Formula & Symmetry & System & Theory & Remark & Result \\
\hline
NpIr2Si2 & P4/nmm & Zn-for-Si substitution (ZnSi) (5-fold site), doped with 25% zinc & DFT-PBEsol & not the ground state & electronic density of states near the Fermi level (within about 0.4 eV) 1.648 states/eV per atom; spin polarisation in the vicinity of the Fermi level 66.66 %; total magnetic moment per cell 7.227 μB; largest single-site spin moment (m_max) 3.504 μB \\
Ta3WS7Se & Cm & N-for-S substitution (NS) (site 6 of 7), substitution level 1/21 & HSE03 & - & electronic density of states near the Fermi level (within about 0.4 eV) 0.381 states/eV per atom \\
TaAu2Cu & P4/mmm & neutral Ta-on-Cu antisite, 32-atom cell & BEEF-vdW & - & electronic density of states near the Fermi level (within about 0.4 eV) 0.610 states/eV per atom \\
Sr2LaMn2O7 & I4/mmm & neutral O-site vacancy (VO) (site 2 of 3), 48 atoms per supercell & DFT-HSE06 & - & electronic density of states near the Fermi level (within about 0.4 eV) 0.058 states/eV per atom; spin polarisation in the vicinity of the Fermi level 99.79 %; total magnetic moment per cell 30 μB; largest single-site spin moment (m_max) 3.552 μB \\
Ti7Al6 & R-3m & neutral Ti vacancy (6-fold site), 52-atom cell & DFT-r2SCAN & - & electronic density of states near the Fermi level (within about 0.4 eV) 0.763 states/eV per atom \\
Ba5Sr4Ca4 & P-1 & La-for-Sr substitution (LaSr), substitution level 1/8 & DFT-r2SCAN & - & electronic density of states near the Fermi level (within about 0.4 eV) 1.373 states/eV per atom \\
Sr2Mg6Sn3 & P31m & - & DFT-PBEsol & - & electronic density of states near the Fermi level (within about 0.4 eV) 0.344 states/eV per atom \\
ScNi2Si & P6_3/mmc & neutral Si self-interstitial (Si_i), 32 atoms per supercell & DFT-PBEsol & - & electronic density of states near the Fermi level (within about 0.4 eV) 0.495 states/eV per atom \\
L1₂-ordered Pt3Ag & - & - & r2SCAN-L & - & electronic density of states near the Fermi level (within about 0.4 eV) 0.857 states/eV per atom \\
HfWSi & Pnma & - & N12 & - & electronic density of states near the Fermi level (within about 0.4 eV) 0.409 states/eV per atom \\
La2AuAl7 & C222 & Zn-for-Al substitution (ZnAl) (site 5 of 5), substitution level 1/21 & v2-sregTM & - & electronic density of states near the Fermi level (within about 0.4 eV) 0.306 states/eV per atom \\
Ru2NiCuAl2 & P4mm & neutral Ni-on-Al antisite (8-fold site), 24-atom cell & DFT-r2SCAN & - & electronic density of states near the Fermi level (within about 0.4 eV) 0.841 states/eV per atom \\
ScPt12Sn3 & P4/mmm & - & DFT-r2SCAN & - & electronic density of states near the Fermi level (within about 0.4 eV) 0.419 states/eV per atom \\
RuCuAl4 & I4/mmm & - & vdW-DF-cx & - & electronic density of states near the Fermi level (within about 0.4 eV) 0.472 states/eV per atom \\
Ca5Ag2Al & Fmmm & neutral Al-site vacancy (VAl), 32 atoms per supercell & MGGAC & - & electronic density of states near the Fermi level (within about 0.4 eV) 0.628 states/eV per atom \\
Ru2B3 & P63/mmc & - & DFT (LDA) & - & electronic density of states near the Fermi level (within about 0.4 eV) 0.201 states/eV per atom \\
Ba3ScBi2O9 & P-3m1 & neutral Bi-site vacancy (VBi), 30 atoms per supercell & optB88-vdW & - & electronic density of states near the Fermi level (within about 0.4 eV) 0.659 states/eV per atom \\
TaWMo2N4 & C2 & neutral Mo-site vacancy (VMo) (site 1 of 2), 24 atoms per supercell & r2SCAN+SOC & - & electronic density of states near the Fermi level (within about 0.4 eV) 0.325 states/eV per atom \\
HfZrCTe & P6_3mc & I-for-Te substitution (ITe), substitution level 1/8 & DFT-HSE06 & - & electronic density of states near the Fermi level (within about 0.4 eV) 0.248 states/eV per atom \\
Hf2WCr3 & R-3m & neutral Cr-site vacancy (VCr), 24 atoms per supercell & DFT-PBEsol & - & electronic density of states near the Fermi level (within about 0.4 eV) 0.925 states/eV per atom \\
TaSn3Se8 & P-3m1 & - & HLE17 & - & electronic density of states near the Fermi level (within about 0.4 eV) 0.234 states/eV per atom \\
Au4AgZn2Al & R-3m & neutral Au-site vacancy (VAu) (8-fold site), 32 atoms per supercell & DFT-HSE06 & - & electronic density of states near the Fermi level (within about 0.4 eV) 0.240 states/eV per atom \\
ordered Hf0.5Zr0.5Se1.5Te0.5 & P-3m1 & - & rev-vdW-DF2 & - & electronic density of states near the Fermi level (within about 0.4 eV) 0.245 states/eV per atom \\
HfTiSb & P4/nmm & Sn-for-Sb substitution (SnSb), substitution level 1/8 & DFT-PBEsol & - & electronic density of states near the Fermi level (within about 0.4 eV) 0.646 states/eV per atom \\
Cu3AsS3Se & Cm & - & HSE12s & - & electronic density of states near the Fermi level (within about 0.4 eV) 0.002 states/eV per atom \\
HfFe6Sn6 & P6/mmm & - & DFT-PBEsol & not the ground state & electronic density of states near the Fermi level (within about 0.4 eV) 0.851 states/eV per atom; spin polarisation in the vicinity of the Fermi level -28.04 %; largest single-site spin moment (m_max) 2.167 μB \\
Hf4TaSSe9 & P1 & neutral Ta-on-Hf antisite (site 3 of 4), 30-atom cell & HSE06+D3(BJ) & - & electronic density of states near the Fermi level (within about 0.4 eV) 0.143 states/eV per atom \\
VIr3 & Pm-3m & Pd-for-Ir substitution (Pd_Ir), substitution level 1/24 & vdW-DF-cx & - & electronic density of states near the Fermi level (within about 0.4 eV) 0.673 states/eV per atom \\
Bi2Te3-type indium sesquitelluride & - & Ta-for-In substitution (TaIn), doped with 12.5% tantalum & MS1 & - & electronic density of states near the Fermi level (within about 0.4 eV) 0.285 states/eV per atom \\
Sr2MgAu3Al4 & P-4m2 & - & r2SCAN+SOC & - & electronic density of states near the Fermi level (within about 0.4 eV) 0.466 states/eV per atom \\
Ga8Al3 & C2/m & - & DFT-r2SCAN & - & electronic density of states near the Fermi level (within about 0.4 eV) 0.378 states/eV per atom \\
Hf3VS4Se4 & Pm & - & DFT (LDA) & - & electronic density of states near the Fermi level (within about 0.4 eV) 0.363 states/eV per atom; spin polarisation in the vicinity of the Fermi level 62.97 %; largest single-site spin moment (m_max) 1.069 μB \\